DFT results

Q: What does PBE0-D3(BJ)//ωB97X-D3(BJ) give for the gas-phase reaction e + SnHF → SnH + F⁺ + 2e (remark: not checked against measurements)?
A: The Eth (thermochemical, 0 K) is 22.23 eV.

Task: estimate the PBE0-D3(BJ)//ωB97X-D3(BJ) result for the electron-impact fragmentation of OsOF2 gas into the cation OsF2⁺ and the atomic anion O⁻ (remark: not checked against measurements).
Answer: Eth (thermochemical, 0 K) 13.86 eV

Task: estimate the PBE0-D3(BJ)//ωB97X-D3(BJ) result for the electron-impact fragmentation of AuCl(C2H4) gas into the cation Au(C2H4)⁺ and the atomic anion Cl⁻ (remark: not checked against measurements).
Answer: Eth (thermochemical, 0 K) 7.75 eV

Q: What does B2GP-PLYP-D3(BJ)//ωB97X-D3(BJ) give for the gas-phase ion-pair formation e⁻ + TaEtCl3 → TaCl3⁻ + C2H5⁺ + e⁻ (remark: not checked against measurements; a ground state's spin is unsure)?
A: The Eth (thermochemical, 0 K) is 9.60 eV.

Q: What does PBE0-D3(BJ)//ωB97X-D3(BJ) give for the gas-phase dissociative ionization e⁻ + AlMe(SiMe3) → AlMe⁺ + SiMe3 + 2 e⁻ (remark: not checked against measurements)?
A: The Eth (thermochemical, 0 K) is 9.18 eV.

Task: estimate the PBE0-D3(BJ)//ωB97X-D3(BJ) result for dissociative electron ionisation of an isolated BH2(CF3) molecule into BH(CF3)⁺, atomic hydrogen and 2 outgoing electrons (remark: not checked against measurements).
Answer: Eth (thermochemical, 0 K) 13.34 eV

Q: What does PBE0-D3(BJ)//ωB97X-D3(BJ) give for the gas-phase dissociative ionization e⁻ + BBr2I → BBr2⁺ + I + 2 e⁻ (remark: not checked against measurements)?
A: The Eth (thermochemical, 0 K) is 10.60 eV.

Task: estimate the B2GP-PLYP-D3(BJ)//ωB97X-D3(BJ) result for the electron-induced ion-pair dissociation of gaseous W(CF3)F5 into CF3⁺ and WF5⁻ (remark: not checked against measurements).
Answer: Eth (thermochemical, 0 K) 8.54 eV

Task: estimate the r2SCAN-D4//ωB97X-D3(BJ) result for dissociative electron ionisation of an isolated Ta(O)H molecule into TaO⁺, atomic hydrogen and 2 outgoing electrons (remark: not checked against measurements; a ground state's spin is unsure).
Answer: Eth (thermochemical, 0 K) 10.52 eV

Task: estimate the ωB97M-V//ωB97X-D3(BJ) result for the gas-phase dissociative ionization e⁻ + MoCpMe → MoCp⁺ + CH3 + 2 e⁻ (remark: not checked against measurements).
Answer: Eth (thermochemical, 0 K) 8.78 eV

Q: What does PBE0-D3(BJ)//ωB97X-D3(BJ) give for the gas-phase dissociative electron attachment e⁻ + NbF4(NHMe) → NbF4⁻ + NHMe (remark: not checked against measurements)?
A: The Eth (thermochemical, 0 K) is 1.84 eV.

Task: estimate the B2GP-PLYP-D3(BJ)//ωB97X-D3(BJ) result for O atom elimination from Si(O)H2 upon gas-phase electron capture to leave the SiH2⁻ anion (remark: not checked against measurements).
Answer: Eth (thermochemical, 0 K) 5.28 eV

Task: estimate the B2GP-PLYP-D3(BJ)//ωB97X-D3(BJ) result for the gas-phase dissociative ionization e⁻ + Ru(allyl)I(CO)2 → Ru(allyl)I(CO) + CO⁺ + 2 e⁻ (remark: not checked against measurements).
Answer: Eth (thermochemical, 0 K) 15.35 eV

Task: estimate the B2GP-PLYP-D3(BJ)//ωB97X-D3(BJ) result for the gas-phase dissociative electron attachment e⁻ + CuCl(NH3) → Cu(NH3) + Cl⁻ (remark: not checked against measurements).
Answer: Eth (thermochemical, 0 K) 1.48 eV

Q: What does r2SCAN-D4//ωB97X-D3(BJ) give for the gas-phase dissociative ionization e⁻ + PH2(OtBu) → PH2 + OtBu⁺ (rearranged) + 2 e⁻ (remark: not checked against measurements)?
A: The Eth (thermochemical, 0 K) is 8.99 eV.

Q: What does PBE0-D3(BJ)//ωB97X-D3(BJ) give for O⁻ formation via the gas-phase ion-pair process PbO + e → O⁻ + Pb⁺ + e (remark: not checked against measurements)?
A: The Eth (thermochemical, 0 K) is 9.49 eV.

Task: estimate the r2SCAN-D4//ωB97X-D3(BJ) result for the gas-phase reaction e + RuS2 → RuS + S⁺ + 2e (remark: not checked against measurements; a ground state's spin is unsure).
Answer: Eth (thermochemical, 0 K) 14.37 eV

Q: What does ωB97M-V//ωB97X-D3(BJ) give for the gas-phase dissociative ionization e⁻ + aniline → C6H6N (SMILES [NH]c1ccccc1) + H⁺ + 2 e⁻?
A: The Eth (thermochemical, 0 K) is 17.34 eV.

Q: What does CCSD(T)//ωB97X-D3(BJ) give for the gas-phase electron-impact dissociative ionization CHF2OCH3 + e⁻ → OCH3⁺ (rearranged) + CHF2 + 2e⁻ (parent molecule: difluoromethyl methyl ether)?
A: The Eth (thermochemical, 0 K) is 11.49 eV.

Task: estimate the r2SCAN-D4//ωB97X-D3(BJ) result for dissociative electron attachment to gas-phase GeCl2(CO) yielding Cl⁻ and GeCl(CO) (remark: not checked against measurements).
Answer: Eth (thermochemical, 0 K) -0.06 eV

Q: What does PBE0-D3(BJ)//ωB97X-D3(BJ) give for the gas-phase dissociative electron attachment e⁻ + SbEt3 → SbEt2 + C2H5⁻ (remark: not checked against measurements)?
A: The Eth (thermochemical, 0 K) is 2.68 eV.

Task: estimate the r2SCAN-D4//ωB97X-D3(BJ) result for dissociative electron ionisation of an isolated RhBr(CO) molecule into Rh(CO)⁺, atomic bromine and 2 outgoing electrons (remark: not checked against measurements).
Answer: Eth (thermochemical, 0 K) 10.97 eV

Q: What does r2SCAN-D4//ωB97X-D3(BJ) give for the electron-impact fragmentation of InHBr gas into the cation InBr⁺ and the atomic anion H⁻ (remark: not checked against measurements)?
A: The Eth (thermochemical, 0 K) is 9.43 eV.

Q: What does r2SCAN-D4//ωB97X-D3(BJ) give for dissociative electron ionisation of an isolated SiFClI molecule into SiClI⁺, atomic fluorine and 2 outgoing electrons (remark: not checked against measurements)?
A: The Eth (thermochemical, 0 K) is 13.75 eV.

Q: What does B2GP-PLYP-D3(BJ)//ωB97X-D3(BJ) give for the gas-phase dissociative electron attachment e⁻ + AsCl2(NHMe) → AsCl(NHMe) + Cl⁻ (remark: not checked against measurements)?
A: The Eth (thermochemical, 0 K) is -0.22 eV.

Q: What does ωB97M-V//ωB97X-D3(BJ) give for the gas-phase ion-pair formation e⁻ + ReOF3 → ReF3⁺ + O⁻ + e⁻ (remark: not checked against measurements)?
A: The Eth (thermochemical, 0 K) is 13.54 eV.

Task: estimate the r2SCAN-D4//ωB97X-D3(BJ) result for the gas-phase dissociative electron attachment e⁻ + SiH3(dmp) → SiH2(dmp)⁻ + H (dmp: 3-dimethylaminopropyl) (remark: not checked against measurements).
Answer: Eth (thermochemical, 0 K) 2.61 eV

Task: estimate the B2GP-PLYP-D3(BJ)//ωB97X-D3(BJ) result for the gas-phase dissociative electron attachment e⁻ + Si(OH)(OMe)2 → Si(OMe)2 + OH⁻ (remark: not checked against measurements).
Answer: Eth (thermochemical, 0 K) 1.64 eV

Q: What does ωB97M-V//ωB97X-D3(BJ) give for dissociative electron attachment to gas-phase CrOF4 yielding O⁻ and CrF4 (remark: not checked against measurements; far from the other functionals; the double hybrid and the other functionals disagree)?
A: The Eth (thermochemical, 0 K) is -0.40 eV.

Q: What does B2GP-PLYP-D3(BJ)//ωB97X-D3(BJ) give for the gas-phase dissociative ionization e⁻ + BMe(NMe3) → B(NMe3)⁺ + CH3 + 2 e⁻ (remark: not checked against measurements)?
A: The Eth (thermochemical, 0 K) is 8.63 eV.

Q: What does r2SCAN-D4//ωB97X-D3(BJ) give for the gas-phase dissociative electron attachment e⁻ + WO(NMe2) → W(NMe2) + O⁻ (remark: not checked against measurements)?
A: The Eth (thermochemical, 0 K) is 6.30 eV.

Task: estimate the ωB97M-V//ωB97X-D3(BJ) result for the gas-phase dissociative electron attachment e⁻ + SiMeCl2 → SiMeCl⁻ + Cl (remark: not checked against measurements).
Answer: Eth (thermochemical, 0 K) 2.53 eV